DFT results

Compound & Method & Remark & 300 °C reverse rate constant per site at unit coverages, log10(k/s⁻¹) \\
\hline
reaction MoCp(CO)2(NO)* → Mo(cyclo[CCHCHCHCH])(CO)2(NO)* + H* on Mo(110) & harmonic transition-state theory on optB88-vdW//rev-vdW-DF2 & the same calculation in rev-vdW-DF2 missed its lab check on barriers; a ligand is bound by another atom than usual; it probably has a faster way to split & -6.6 \\